Computed values

* Cr5Ir6Si (space group Immm): r²SCAN atomic volume 13.5 Å³ per atom
* GeRu₂Si (space group Fm-3m): r²SCAN atomic volume 13.0 Å³ per atom
* CdLi₂Sn (space group F-43m): r²SCAN atomic volume 19.4 Å³ per atom
* Ba4Sr15La (space group P4/mmm): r²SCAN atomic volume 57.3 Å³ per atom
* Cl₃CuFRb₂ (space group Amm2): r²SCAN+U+rVV10 atomic volume 27.4 Å³ per atom
* CoH₆KSr (space group F-43m): r²SCAN atomic volume 11.9 Å³ per atom
* C₄₂H₂₂N₈O₂ (space group C2): r²SCAN+rVV10 atomic volume 10.8 Å³ per atom
* Cu₈Sc₃ (space group C2/m): r²SCAN atomic volume 14.1 Å³ per atom